| compound | case | method | remark | d(Si–Si) [Å] | d(Si–O_ads) [Å] | d(Si–Cl_ads) [Å] |
|---|---|---|---|---|---|---|
| (2×1)-reconstructed Si(100) surface with each dimer atom capped by one H | surface Si atom (bonded to 2 Si, and to O and Cl of the adsorbate; 0.6 Å above the adsorbate-free surface's top heavy atom) beside intact adsorbed MoOCl4, adsorbate coverage of 0.85 per nm² | r2SCAN+rVV10 | partly dissociated, with a bond stretched by over 18%; at best metastable, as a reacted form is lower; a bond of the surface opens | 2.39 | 1.67 | 2.15 |